Calculations on hexagonal Ti2AlN (space group P6_3/mmc, no. 194) (MAX-phase structure, in shear on (0001) along [1-100], other stresses relaxed) with r2SCAN yield a lowest phonon frequency (over a small supercell's wavevectors without the translations, negative if imaginary, at 12.2% shear strain) of 0.42 THz.
With r2SCAN, we obtain for a Ga-site vacancy close to the HfO2/GaAs(110) interface (1.1 Å into the GaAs from interface 2, the lower (110) face of GaAs against HfO2, at a site bonded to 3 As + 1 O) (remark: one site in one model; a metastable level in HSE06; includes a wider rearrangement of the stack; not converged with the cell's size; the same calculation in HSE06 missed its lab check) a transition level above valence band of GaAs (-2/-3) of 0.16 eV.
Calculations on HCN* → CN* + H* on η2-CuAl(001) (Al/Cu-terminated, axis convention b < c < a) with rev-vdW-DF2 yield a C-H distance in the transition state (breaking bond) of 1.29 Å, a magnitude of the transition state's imaginary frequency (rigid slab) of 219 cm-1, a net Bader charge on the adsorbate in the transition state of -1.46 e and a zero-point correction to the forward barrier of -0.14 eV.
With PBEsol ΔSCF on r²SCAN+rVV10 geometries, we obtain for a C atom (in C3H8N; bonded to 3 H and N) of reacted Hf(NEtMe)4 (split into C9H24HfN3 (on Al and N) and C3H8N (on Al)) on pristine AlN(10-10) (coverage 0.59 per nm²) (remark: its lab check passed, but had no case like this; other products may be lower) a core-level C 1s binding energy (from the vacuum level of the adsorbate-free surface, calibrated to one measured line) of 290.29 eV.